Computed values

r²SCAN predicts that CsCl-type RuAl(110) surface with an annealed, randomly deposited Cl coverage of 4.0 nm⁻² (mean of 2 samples, 101 Å² surface cell) has a mean length of the Al–Cl bonds joining the added atoms to the substrate of 2.38 angstrom and a mean length of the Ru–Cl bonds joining the added atoms to the substrate of 2.47 angstrom.
r²SCAN predicts that Al-terminated θ-CuAl2(100) with one adsorbed Cl atom per cell (cut with its top layer 1.09 Å above the next (Al) layer, 115 Å² surface cell) (remark: the bare face reconstructs in this cell) has a mean length of the Al–Cl bonds joining the added atoms to the substrate of 2.14 angstrom.
r²SCAN gives Cl adatom on fcc Al(111), one per surface cell (111 Å² surface cell) a mean length of the Al–Cl bonds joining the added atoms to the substrate of 2.18 angstrom.
r²SCAN predicts that CaF2-type PtAl$_2$(110) with a single adsorbed Cl atom per supercell (148 Å² surface cell) has a mean length of the Al–Cl bonds joining the added atoms to the substrate of 2.33 angstrom.